{"compound": "clean Ti-terminated TiN(111) surface with an adsorbed Al_6 cluster", "system": "lowest-lying isomer found, unreacted with the support", "method": "PBEsol", "remark": "the same calculation in r2SCAN+rVV10 missed its lab check; includes a change of the slab's own moment; a larger cell may hold a lower, longer shape; the slab's magnetism may be an artefact", "detachment energy of one atom to an isolated adatom [eV]": 1.01}
{"compound": "Cu_6 on low-temperature (α) cristobalite SiO₂(101), 4.9 Cl·nm⁻²", "system": "lowest-lying isomer found, unreacted with the support", "method": "rev-vdW-DF2", "remark": "the same calculation in r2SCAN+rVV10 missed its lab check; the program warned about an electronic state", "detachment energy of one atom to an isolated adatom [eV]": 2.50}
{"compound": "a 6-atom W cluster on bare Si(100), with buckled dimers (p(2×2))", "system": "lowest form found, unreacted with the surface", "method": "r2SCAN+rVV10", "remark": "this method missed its lab check; may include a change of the surface itself; an atom lies within the surface; a larger cell may hold a lower, longer shape; rests on an intact structure that is metastable against reacting with the surface", "detachment energy of one atom to an isolated adatom [eV]": 2.15}
{"compound": "Ag_4/Ge(100)-p(2×2), clean, asymmetric dimers", "system": "lowest-lying isomer found, unreacted with the support", "method": "PBEsol", "remark": "the same calculation in r2SCAN+rVV10 missed its lab check; may include a change of the surface itself; an atom lies within the surface", "detachment energy of one atom to an isolated adatom [eV]": 0.87}